{"formula": "Mo(110) slab with a p(2×1) array of O adatoms in threefold-coordinated hollows (½ monolayer)", "case": "Ta atom (bonded to 5 Cl, and to O of the surface) of intact adsorbed TaCl5, surface coverage 0.89 nm⁻²", "xc": "RPBE ΔSCF on r2SCAN+rVV10 geometries", "remark": "not checked against measurements; at best metastable, as a reacted form is lower; less sure for a transition metal in a compound", "E_B(Ta 4f7/2) + Φ(adsorbate-free surface) − E_B(Ta 4f7/2 of Ta bonded to 5 Cl in gas-phase TaCl5) [eV]": -3.39}
{"formula": "uncovered, distorted (100) face of TaN in its cubic phase", "case": "surface Ta atom (bonded to H and 5 N; 0.5 Å below the adsorbate-free surface's top heavy atom; one of 3 alike) beside reacted trisilylamine (split into SiH2 (on N and Ta), 3 × H (on Ta) and H4NSi2 (on N and Ta)), surface coverage 0.65 nm⁻²", "xc": "r2SCAN ΔSCF on r2SCAN+rVV10 geometries", "remark": "its lab check passed, but had no case like this; the thin slab distorts; the surface is metastable, as it has a lower form; the slab is probably too thin, so it may be 0.4 eV off; other products may be lower", "Ta 4f7/2 core-level shift with respect to the substrate line [eV]": -0.36, "initial-state Ta 4f7/2 chemical shift referenced to the substrate signal [eV]": -0.50, "Ta 4f7/2 core-level shift from the substrate line (final-state part only) [eV]": 0.14}
{"formula": "(2×1)-reconstructed Si(100) surface with each dimer atom capped by one H", "case": "Ta atom (bonded to H and 5 Cl) of intact adsorbed TaCl5, surface coverage 0.85 nm⁻²", "xc": "HSE06 ΔSCF on r2SCAN+rVV10 geometries", "remark": "not checked against measurements; less sure, as electrons probably drifted into a level that the hole pulls down; less sure for a transition metal in a compound", "ΔBE(Ta 4f7/2) vs. gas-phase TaCl5 (reference Ta bonded to 5 Cl) [eV]": -2.20}
{"formula": "bare Ir(111)", "case": "Ta atom (bonded to 5 N, and to 2 Ir of the surface) of intact adsorbed Ta(NMe2)5, coverage 0.98 per nm²", "xc": "r2SCAN ΔSCF on r2SCAN+rVV10 geometries", "remark": "not checked against measurements; partly dissociated, with a bond stretched by over 18%; less sure for a transition metal in a compound", "core-level Ta 4f7/2 binding-energy shift (relative to Ta bonded to 5 N in gaseous Ta(NMe2)5, after adding the adsorbate-free surface's work function) [eV]": 0.59, "initial-state part of the Ta 4f7/2 shift (relative to Ta bonded to 5 N in gaseous Ta(NMe2)5, after adding the adsorbate-free surface's work function) [eV]": 2.95, "final-state (screening) part of the Ta 4f7/2 shift (relative to Ta bonded to 5 N in gaseous Ta(NMe2)5, after adding the adsorbate-free surface's work function) [eV]": -2.36}
{"formula": "clean Rh(111)", "case": "Ta atom (bonded to 5 F, and to Rh of the surface) of intact adsorbed TaF5, surface coverage 1.01 nm⁻²", "xc": "r2SCAN ΔSCF on r2SCAN+rVV10 geometries", "remark": "not checked against measurements; less sure for a transition metal in a compound", "E_B(Ta 4f7/2) + Φ(adsorbate-free surface) − E_B(Ta 4f7/2 of Ta bonded to 5 F in gas-phase TaF5) [eV]": -4.75, "tantalum 4f7/2 chemical shift (initial-state part, relative to tantalum bonded to 5 F in TaF5 vapour, after adding the work function of the surface without adsorbates) [eV]": -1.00, "Ta 4f7/2 binding-energy shift due to final-state effects, relative to tantalum bonded to 5 fluorine atoms in gaseous TaF5, after adding the work function of the surface without adsorbates [eV]": -3.75}
{"formula": "CoSi2(111) without adsorbates, its outer trilayer consisting of one Co plane between two Si planes", "case": "Ta atom (in C8H24N4Ta; bonded to 4 N, and to Co and Si of the surface) of reacted Ta(NMe2)5 (split into C8H24N4Ta (on Co and Si) and C2H6N (on Si)), surface coverage 0.91 nm⁻²", "xc": "RPBE ΔSCF on r2SCAN+rVV10 geometries", "remark": "not checked against measurements; other products may be lower; less sure for a transition metal in a compound", "core-level Ta 4f7/2 binding-energy shift (relative to Ta bonded to 5 N in gaseous Ta(NMe2)5, after adding the adsorbate-free surface's work function) [eV]": 0.02}
{"formula": "hydroxylated alpha-phase Al2O3 (0001) with 15.3 × 10¹⁴ bridging OH groups per cm²", "case": "Ta atom (bonded to 5 Cl, and to O of the surface) of intact adsorbed TaCl5, surface coverage 0.73 nm⁻²", "xc": "r2SCAN ΔSCF on r2SCAN+rVV10 geometries", "remark": "not checked against measurements; a bond of the surface opens; less sure, as electrons probably drifted into a level that the hole pulls down; less sure for a transition metal in a compound", "ΔBE(Ta 4f7/2) vs. gas-phase TaCl5 (reference Ta bonded to 5 Cl) [eV]": -2.50, "screening contribution to the Ta 4f7/2 binding energy shift with respect to Ta bound to 5 Cl atoms in gaseous TaCl5 [eV]": -1.10}
{"formula": "α-cristobalite SiO2(101) surface with 4.9 single silanol groups per nm²", "case": "Ta atom (in CH3Cl3Ta; bonded to C and 3 Cl, and to 2 O of the surface) of the adsorbed product of the step O-TaCl4* + AlMe3 → O-TaMeCl3* + AlMe2Cl (earlier: TaCl5 binds at O-H and loses Cl as HCl), surface coverage 0.61 nm⁻²", "xc": "PBEsol ΔSCF on r2SCAN+rVV10 geometries", "remark": "not checked against measurements; the product may have lower forms; less sure for a transition metal in a compound", "ΔBE(Ta 4f7/2) vs. gas-phase TaCl5 (reference Ta bonded to 5 Cl) [eV]": -1.03}
{"formula": "clean surface of InGaZnO4 in the amorphous phase", "case": "Ta atom (in C8H24N4Ta; bonded to 4 N, and to O of the surface) of the adsorbed product of the step Ta(NMe2)5 → Ta(NMe2)4* + NMe2*, surface coverage 0.86 nm⁻²", "xc": "r2SCAN ΔSCF on r2SCAN+rVV10 geometries", "remark": "not checked against measurements; one small patch, and a learned potential made the glass; the product may have lower forms; less sure for a transition metal in a compound", "core-level Ta 4f7/2 binding-energy shift (relative to Ta bonded to 5 N in gaseous Ta(NMe2)5) [eV]": 1.39, "initial-state part of the Ta 4f7/2 shift (relative to Ta bonded to 5 N in gaseous Ta(NMe2)5) [eV]": 2.15, "final-state (screening) part of the Ta 4f7/2 shift (relative to Ta bonded to 5 N in gaseous Ta(NMe2)5) [eV]": -0.76}
{"formula": "β-Si3N4 (0001) facet functionalized with NH2 at 6.0/nm² and NH at 6.0/nm²", "case": "Ta atom (in C8H24N4Ta; bonded to 4 N, and to N of the surface) of the adsorbed product of the step N-H* + Ta(NMe2)5 → N-Ta(NMe2)4* + HNMe2, surface coverage 0.67 nm⁻²", "xc": "HSE06 ΔSCF on r2SCAN+rVV10 geometries", "remark": "not checked against measurements; the product may have lower forms; less sure for a transition metal in a compound", "core-level Ta 4f7/2 binding-energy shift (relative to Ta bonded to 5 N in gaseous Ta(NMe2)5) [eV]": -0.81}
{"formula": "hydroxylated monoclinic HfO2(-111) surface (2.3 terminal OH/nm², 2.3 bridging OH/nm²)", "case": "Ta atom (bonded to 5 N, and to O of the surface) of intact adsorbed Ta(NMe2)5, surface coverage 0.76 nm⁻²", "xc": "HSE06 ΔSCF on r2SCAN+rVV10 geometries", "remark": "not checked against measurements; at best metastable, as a reacted form is lower; less sure for a transition metal in a compound", "core-level Ta 4f7/2 binding-energy shift (relative to Ta bonded to 5 N in gaseous Ta(NMe2)5) [eV]": -0.20}
{"formula": "pristine (001) facet of C54-type TiSi2", "case": "Ta atom (bonded to 5 Cl, and to 2 Si and 2 Ti of the surface) of intact adsorbed TaCl5, surface coverage 0.64 nm⁻²", "xc": "RPBE ΔSCF on r2SCAN+rVV10 geometries", "remark": "not checked against measurements; the thin slab distorts; the surface is metastable, as it has a lower form; at best metastable, as a reacted form is lower; less sure for a transition metal in a compound", "E_B(Ta 4f7/2) + Φ(adsorbate-free surface) − E_B(Ta 4f7/2 of Ta bonded to 5 Cl in gas-phase TaCl5) [eV]": -6.15}
{"formula": "clean W(110)", "case": "Ta atom (in Cl4Ta; bonded to 4 Cl, and to 4 W of the surface) of reacted TaCl5 (split into Cl4Ta (on W) and Cl (on W)), surface coverage 0.88 nm⁻²", "xc": "RPBE ΔSCF on r2SCAN+rVV10 geometries", "remark": "not checked against measurements; other products may be lower; less sure for a transition metal in a compound", "E_B(Ta 4f7/2) + Φ(adsorbate-free surface) − E_B(Ta 4f7/2 of Ta bonded to 5 Cl in gas-phase TaCl5) [eV]": -5.10}
{"formula": "clean Ru(0001)", "case": "Ta atom (bonded to 5 F, and to Ru of the surface) of intact adsorbed TaF5, surface coverage 0.99 nm⁻²", "xc": "RPBE ΔSCF on r2SCAN+rVV10 geometries", "remark": "not checked against measurements; less sure for a transition metal in a compound", "E_B(Ta 4f7/2) + Φ(adsorbate-free surface) − E_B(Ta 4f7/2 of Ta bonded to 5 F in gas-phase TaF5) [eV]": -4.99}
{"formula": "clean Cu(111)", "case": "Ta atom (bonded to 5 Cl, and to 2 Cu of the surface) of intact adsorbed TaCl5, surface coverage 1.14 nm⁻²", "xc": "PBEsol ΔSCF on r2SCAN+rVV10 geometries", "remark": "not checked against measurements; less sure for a transition metal in a compound", "E_B(Ta 4f7/2) + Φ(adsorbate-free surface) − E_B(Ta 4f7/2 of Ta bonded to 5 Cl in gas-phase TaCl5) [eV]": -3.97}